Simulation summary

Compound & Space group & Case & Theory & Remark & Result \\
\hline
cubic osmium monosilicide & Pm-3m & freestanding (110) thin film (t = 0.62 nm), conduction along [1-10] at 300 K, 3 atomic planes thick & DFT-r2SCAN & not checked against measurements & ballistic conductance per width (Fermi level shifted by -0.2 eV) 6.73 G₀/nm; ballistic conductance per width (Fermi level shifted by -0.1 eV) 6.67 G₀/nm; ballistic conductance per width (Fermi level shifted by +0.1 eV) 6.15 G₀/nm; ballistic conductance per width (Fermi level shifted by +0.2 eV) 5.96 G₀/nm \\
orthorhombic nickel monosilicide & Pnma & freestanding (010) thin film (t = 3 nm), 18 layers of atoms, upper face decorated with ordered nitrogen adatoms (3.5 nm⁻²), J ∥ [100], T = 300 K & RPBE on rescaled r2SCAN geometries & not checked against measurements & ballistic conductance per width 19.6 G₀/nm; ballistic conductance per cross-sectional area 0.499 ×10¹⁵ S/m²; ratio to the bulk's ballistic conductance per area 0.782; ratio to the bulk's conductivity (at the same constant relaxation time) 0.612; ratio to the clean film's ballistic conductance (along the same crystal direction) 0.901 \\
hexagonal Al3Ir & P63/mmc & freestanding (0001) thin film (t = 3.1 nm), conduction along [1-100] at 300 K, slab of 24 atomic layers cleaved to leave Al 1.32 Å above the underlying Al/Ir plane on each face & RPBE on rescaled r2SCAN geometries & not checked against measurements & ballistic conductance per width (Fermi level shifted by -0.2 eV) 12.3 G₀/nm; ballistic conductance per width (Fermi level shifted by -0.1 eV) 12.3 G₀/nm; ballistic conductance per width (Fermi level shifted by +0.1 eV) 12.0 G₀/nm; ballistic conductance per width (Fermi level shifted by +0.2 eV) 11.8 G₀/nm \\
tetragonal tantalum phosphide & I41md & freestanding (001) thin film (t = 0.57 nm), asymmetric slab of 4 atomic layers, ordered Cl adlayer (9 atoms/nm²) on the Ta-terminated top surface, 300 K, transport along the higher-conductivity in-plane <100> direction & RPBE on rescaled r2SCAN geometries & not checked against measurements & ballistic conductance per width 5.59 G₀/nm; ballistic conductance per cross-sectional area 0.755 ×10¹⁵ S/m²; ratio to the bulk's ballistic conductance per area 15.0; ratio to the bulk's conductivity (at the same constant relaxation time) 10.9 \\
hexagonal titanium & P63/mmc & freestanding (10-11) thin film (t = 2.9 nm), thickness 26 atomic layers, two Ti-terminated surfaces, each cut 0.37 Å above the underlying layer, T = 300 K, I ∥ [11-2-3] & DFT-r2SCAN & not checked against measurements; magnetic here, unlike the bulk, perhaps spuriously; functionals differ widely on its moments & ballistic conductance per width 16.1 G₀/nm; ballistic conductance per cross-sectional area 0.430 ×10¹⁵ S/m²; ratio to the bulk's ballistic conductance per area 0.643; ratio to the bulk's conductivity (at the same constant relaxation time) 0.492; share of the ballistic conductance in the majority spin channel 47 % \\
tetragonal zirconium trialuminide & I4/mmm & freestanding (101) thin film (t = 0.83 nm), D0₂₃, 17 atomic layers, symmetric Al termination, cleaved 0.49 Å above the next Al plane, 300 K, transport along [1-1-1] & DFT-r2SCAN & not checked against measurements & ballistic conductance per width 3.50 G₀/nm; ballistic conductance per cross-sectional area 0.327 ×10¹⁵ S/m²; ratio to the bulk's ballistic conductance per area 1.05; ratio to the bulk's conductivity (at the same constant relaxation time) 0.461 \\
trigonal Cu2Al3 & P-3m1 & freestanding (11-20) thin film (t = 0.41 nm), conduction along [1-100] at 300 K, 2 atomic planes thick & DFT-r2SCAN & not checked against measurements & ballistic conductance per width 3.98 G₀/nm; ballistic conductance per cross-sectional area 0.753 ×10¹⁵ S/m²; ratio to the bulk's ballistic conductance per area 1.35; ratio to the bulk's conductivity (at the same constant relaxation time) 1.10 \\
cubic ruthenium aluminide & Pm-3m & freestanding (111) thin film (t = 1.12 nm), thickness 13 atomic layers, two Al-terminated surfaces, plus an ordered top-side O adlayer, areal density 6.5 at./nm², T = 300 K, I ∥ [1-21] & DFT-r2SCAN & not checked against measurements & ballistic conductance per width 7.98 G₀/nm; ballistic conductance per cross-sectional area 0.552 ×10¹⁵ S/m²; ratio to the bulk's ballistic conductance per area 0.404; ratio to the bulk's conductivity (at the same constant relaxation time) 0.152; ratio to the clean film's ballistic conductance (along the same crystal direction) 0.787 \\
tetragonal diplatinum silicide & I4/mmm & freestanding (101) thin film (t = 0.66 nm), slab of 6 atomic planes cleaved to leave Pt 0.82 Å above the underlying Si plane on each face, conduction along [010] at 300 K & PBEsol on rescaled r2SCAN geometries & not checked against measurements & ballistic conductance per width (Fermi level shifted by -0.2 eV) 4.07 G₀/nm; ballistic conductance per width (Fermi level shifted by -0.1 eV) 4.11 G₀/nm; ballistic conductance per width (Fermi level shifted by +0.1 eV) 4.31 G₀/nm; ballistic conductance per width (Fermi level shifted by +0.2 eV) 4.88 G₀/nm \\
cubic cobalt monosilicide & P213 & freestanding (100) thin film (t = 1.75 nm), ordered adsorption of 5.2 F atoms per nm² on the upper surface of a film 32 atomic layers thick, both surfaces ending in Co/Si and cut 0.87 Å above the next Co/Si layer, current flow at 300 K along the in-plane <100> direction that conducts better & RPBE on rescaled r2SCAN geometries & not checked against measurements; functionals differ widely on its moments & ballistic conductance per width (Fermi level shifted by -0.2 eV) 6.24 G₀/nm; ballistic conductance per width (Fermi level shifted by -0.1 eV) 4.89 G₀/nm; ballistic conductance per width (Fermi level shifted by +0.1 eV) 4.27 G₀/nm; ballistic conductance per width (Fermi level shifted by +0.2 eV) 4.20 G₀/nm \\
TiSi & Pnma & free-standing 2.93 nm thick (100) film, 36 atomic layers, both faces Ti-terminated and cut 0.86 Å above the next Si layer, 300 K, current along [001] & PBEsol on rescaled r2SCAN geometries & not checked against measurements & ballistic conductance per width (Fermi level shifted by -0.2 eV) 9.87 G₀/nm; ballistic conductance per width (Fermi level shifted by -0.1 eV) 7.25 G₀/nm; ballistic conductance per width (Fermi level shifted by +0.1 eV) 10.6 G₀/nm; ballistic conductance per width (Fermi level shifted by +0.2 eV) 12.0 G₀/nm \\
Pd2Al3 & P-3m1 & free-standing 1.03 nm thick (0001) film, 10 atomic layers, both faces Al-terminated and cut 1.02 Å above the next Pd layer, 300 K, current along [11-20] & RPBE on rescaled r2SCAN geometries & not checked against measurements & ballistic conductance per width (Fermi level shifted by -0.2 eV) 8.15 G₀/nm; ballistic conductance per width (Fermi level shifted by -0.1 eV) 6.98 G₀/nm; ballistic conductance per width (Fermi level shifted by +0.1 eV) 6.93 G₀/nm; ballistic conductance per width (Fermi level shifted by +0.2 eV) 6.96 G₀/nm \\